DD-PBE0 on HSE06 geometries predicts that Ta_Al in aluminum nitride (charge +1, spin 1/2, about Cs symmetry, nucleus: Al with 4 N at 1.86 to 1.90 Å, 3.2 Å from the atom with the most spin, mean of 2 alike) (remark: the isotropic part lacks core polarization) has an isotropic hyperfine parameter a for ²⁷Al of 21.8 MHz and a b(²⁷Al) = (A_∥ − A_iso)/2 of 1.70 MHz.
PBEsol on HSE06 geometries gives Hg on Al's site in α-Al2O3 (R-3c) (charge 0, spin 1/2, about C1 symmetry, nucleus: Al with 6 O at 1.84 to 1.97 Å, 1.89 Å from the atom with the most spin) (remark: the isotropic part lacks core polarization) an isotropic hyperfine parameter a for ²⁷Al of -6.37 MHz and a b(²⁷Al) = (A_∥ − A_iso)/2 of 0.33 MHz.